Ag self-diffusion along the Σ9 (221)[1-10] symmetric tilt grain boundary in fcc Ag; r2SCAN (remark: this method missed its lab check); Em(V_Ag) along [11̄0] 0.18 eV; Em(V_Ag) along [114̄] 0.18 eV; diffusion barrier of the Ag self-interstitial along [11̄0] 0.31 eV